First-principles data

PBEsol ΔSCF on r²SCAN geometries predicts that the Y_Hf-Cu_i complex in monoclinic HfO2 in P21/c (charge -2, atom: Y with 7 O at 2.15 to 2.36 Å, part of the defect) (remark: such values missed their lab check, which had only other elements) has a core-level Y 3d binding-energy shift (relative to Y on Hf's site at charge -1) of -0.12 eV.